Calculated properties

Calculations on Ca1 S4 Sr3 (P4/mmm) (-1.5% biaxial strain in the (100) plane) with hybrid DFT (HSE06) yield a calculated minimum direct energy gap of 3.328 eV.
With DFT (r2SCAN), we obtain for HfZrS4 (C2/c) a calculated minimum direct energy gap of 1.425 eV.
With HLE17, we obtain for tetragonal SrC2 (I4/mmm) (-3% biaxial strain in the (001) plane) a calculated minimum direct energy gap of 3.320 eV.
With MN15, we obtain for Hg1 Mg2 P2 (P3m1) a calculated minimum direct energy gap of 2.387 eV.